EuPt<sub>4</sub>In(111) surface (F-43m, No. 216), terminated by a half-occupied layer of In, with Pt beneath and, on the other side, terminated by a half-occupied layer of In, with 3 Pt beneath by DFT (r2SCAN) => averaged surface energy E<sub>surf</sub> 1.37 J m-2, half the trace of the mean surface stress tensor (tensile positive) 1.4 N/m
rhombohedral Sb2Te3 (R-3m), V on Sb's site by r²SCAN+rVV10 with HSE06 band edges (remark: further charges may be stable) => no. of unpaired electrons for defect charge -1 3
SnB2S4 (P21/c), (110) surface, ending in SnB over SnS, from the bulk band edges by hybrid DFT (HSE06) => IP 5.6 eV
ordered In<sub>0.2</sub>Al<sub>0.8</sub>Sb (Imm2, No. 44), neutral Sb vacancy, Wyck. 2b, frac. coords. 0 0.5 0.22, Sb-rich environment by r²SCAN+rVV10 => formation energy of the unrelaxed defect 3.90 eV
Cd<sub>2</sub>OSe (I-42d, No. 122), Co replacing Cd, growth conditions most conducive to defect formation by r²SCAN with HSE06 band edges => midgap formation energy 0.28 eV
MnCo<sub>6</sub>Al<sub>5</sub>(010) surface (Cmmm, No. 65), Co<sub>2</sub>Al<sub>2</sub>-terminated, with MnCo<sub>2</sub>Al beneath by DFT (r2SCAN) => surface energy σ 2.1 J m-2
tetragonal germanium dioxide, oxygen divacancy by DFT (r2SCAN) (remark: at or just beyond a band edge in HSE06) => (0/2-) thermodynamic transition level above the valence band edge 3.11 eV
vanadium pentoxide (V<sub>2</sub>O<sub>5</sub>) (Cc, No. 9), interstitial H by r²SCAN with HSE06 band edges (remark: further charges may be stable) => PL band width W(300 K) for hole capture by the 0 state 0.60 eV
Cu2Se (C2/m) by r²SCAN+rVV10 => E<sub>exfol</sub> 25.4 meV/Å^2, exfoliation energy 61 meV atom⁻¹, N(E<sub>F</sub>) of the monolayer 0.16 per eV per atom, band overlap energy of an isolated layer 0.21 eV, monolayer work function 4.67 eV
CaLaPt (F-43m) by DFT (r2SCAN) => Ca–Pt nearest-neighbor distance 3.07 angstrom, La–Pt nearest-neighbor distance 3.07 angstrom
WO(PO<sub>4</sub>) (Pna2<sub>1</sub>, No. 33) by r²SCAN+U => ΔH<sub>f</sub> -2.3 eV atom⁻¹
alpha-quartz silica, N replacing O paired with As replacing Si by hybrid DFT (HSE06) (remark: the host may rearrange around As_Si–N_O(-2)) => E<sub>b</sub> (isolated defects minus complex) for n-type limit, E<sub>F</sub> = E<sub>c</sub> -0.44 eV
HoV6Sn6 (P6/mmm), (10-11) surface, ending in 2 Sn over 3 V by DFT (r2SCAN) => vacuum work function 4.4 eV
Al<sub>2</sub>TeO<sub>6</sub>(100) surface (P4<sub>2</sub>/mnm, No. 136), terminated by 3 O, with Al<sub>2</sub>Te beneath by DFT (r2SCAN) => surface energy σ 1.7 J m-2
Ba3Ru2IrO9 (R-3m), (10-11) surface, ending in Ba over O and, on the other side, ending in BaO over Ba by DFT (r2SCAN) => averaged surface energy E<sub>surf</sub> 0.84 J m-2, half the trace of the mean surface stress tensor (tensile positive) 0.4 N/m
lanthanum aluminate (LaAlO<sub>3</sub>) (Cmcm, No. 63), Al vacancy, 4c position, (x, y, z) = (0, 0.41, 0.25) by hybrid DFT (HSE06) (remark: further charges may be stable) => (-/3-) thermodynamic transition level above the valence band edge 2.13 eV, (-/3-) thermodynamic transition level below the conduction band edge 3.95 eV